- shorted metal-insulator-metal capacitor with NiAl(110) electrodes and a wurtzite AlN(0001) dielectric, 8 cation planes thick, CsCl-type NiAl strained to fit the film, abrupt single-domain model, at the interface that the polarization points away from: r2SCAN+rVV10 (remark: not checked against measurements; the electrode is strained by up to 6.0%) areal density of contacts from the film's N to the electrode's Al 9.6 per nm², shortest length of contacts from the film's N to the electrode's Al 1.95 Å, mean length of contacts from the film's N to the electrode's Al 2.01 Å, areal density of contacts from the film's N to the electrode's Ni 2.4 per nm², shortest length of contacts from the film's N to the electrode's Ni 2.20 Å, mean length of contacts from the film's N to the electrode's Ni 2.20 Å